BaNiPdGe2 [I-4m2]
functional: r2SCAN
volume per atom: 21.4 Å^3/atom